DFT results

With RPBE, we obtain for tetragonal HgPt<sub>5</sub>P in P4/mmm, No. 123 (remark: +1.88 eV on another face) a RPBE adsorption energy of C relative to that of O of 1.43 eV.